DFT results

According to DFT-r2SCAN, monoclinic Al2Si2S5O (Cm) has a bulk modulus B of 85 GPa. At the DFT-r2SCAN level, a Sb(Bi) center in cubic Au4In7Bi (P-43m) (site fraction 1/4) shows an a-axis lattice constant of 6.637 Å, a mean dopant-site bond length (CN = 10) of 3.148 Å and a relative variation of the volume per atom of -0.415 %.